DFT results

At the r2SCAN+rVV10 level, Sb2F13 [P-1] shows a V/N of 14 Å^3/atom. At the DFT-r2SCAN level, CaSnGeO5 [C2/c] shows a V/N of 13 Å^3/atom. At the r2SCAN+rVV10 level, Rb3CaHg2Cl9 [P-3m1] shows a V/N of 29 Å^3/atom. According to DFT-r2SCAN, Pd3Bi2Sb2 [C2/m] has a V/N of 23 Å^3/atom. According to DFT-r2SCAN, LaAu4In3 [R-3m] has a V/N of 22 Å^3/atom. According to DFT-r2SCAN, EuZnIO6 [P312] has a V/N of 13 Å^3/atom. At the r2SCAN+rVV10 level, La5RhS4 [I4/mmm] shows a V/N of 25 Å^3/atom. According to DFT-r2SCAN, Y2ZrCo2 [P4/mbm] has a V/N of 21 Å^3/atom.